DFT results

crystal  symmetry  system  method  remark  formation energy [eV per atom]  observed
Li2Ga2Se3S  Cm  -  PBEsol  -  -0.78  -
PtPdNi2Ge4  Pm  -  PET-OMat-S (machine-learned potential)  -  -0.37  -
Nb2SeS3Br4  #8  2D form, 1L  optB88-vdW  doubtful: it includes the strain energy of another functional's geometry  -1.03  -
MgGeO3 ilmenite  -  -  r2SCAN+rVV10  doubtful: it includes the strain energy of another functional's geometry  -2.45  MgGeO3 (phase not stated): formation enthalpy = -1208.3 kJ/mol (298 K)